Simulation summary

When SiCl4 adsorbed at the a-Al2O3 surface with an F density of 7.2 per nm² (0.90 intact molecules per nm²) is calculated with r2SCAN+rVV10 (remark: one small patch, and a learned potential made the glass; the surface is metastable, as it has a lower form), the adsorption-induced deformation energy of the surface is 0.08 eV, the adsorbate deformation energy is 0.03 eV, the interaction term of the adsorption energy, with adsorbate and surface in their deformed geometries is -0.72 eV, the ΔE_c,nl on adsorption (nonlocal dispersion term) is -0.33 eV, the zero-point vibrational energy difference upon adsorption is 0.02 eV and the highest harmonic wavenumber of the adsorbate is 640 1/cm.
When AlMe3 adsorbed on hydroxylated monoclinic HfO2(-111), with 2.3 terminal OH, 2.3 bridging OH and 2.3 H2O per nm² (0.76 intact molecules per nm²) is calculated with r2SCAN+rVV10 (remark: a bond of the surface opens), the adsorption-induced deformation energy of the surface is 0.73 eV, the adsorbate deformation energy is 0.51 eV, the interaction term of the adsorption energy, with adsorbate and surface in their deformed geometries is -2.89 eV and the ΔE_c,nl on adsorption (nonlocal dispersion term) is -0.40 eV.
When clean p(2×2) Si(100) with tilted (buckled) surface dimers and adsorbed OH (0.85 intact molecules per nm²) is calculated with r2SCAN+rVV10, the adsorption-induced deformation energy of the surface is 0.50 eV, the adsorbate deformation energy is 0.01 eV, the interaction term of the adsorption energy, with adsorbate and surface in their deformed geometries is -5.04 eV, the ΔE_c,nl on adsorption (nonlocal dispersion term) is -0.06 eV, the zero-point vibrational energy difference upon adsorption is 0.13 eV and the highest harmonic wavenumber of the adsorbate is 3818 1/cm.
We ran r2SCAN+rVV10 on InMe3 adsorbed on hydroxylated anatase TiO2(001), with 4.7 terminal OH per nm² (coverage 0.78 per nm², intact) (remark: the real surface's reconstruction is left out) and found that its adsorption-induced deformation energy of the surface is 0.17 eV, its adsorbate deformation energy is 0.09 eV, its interaction term of the adsorption energy, with adsorbate and surface in their deformed geometries is -1.24 eV and its ΔE_c,nl on adsorption (nonlocal dispersion term) is -0.30 eV.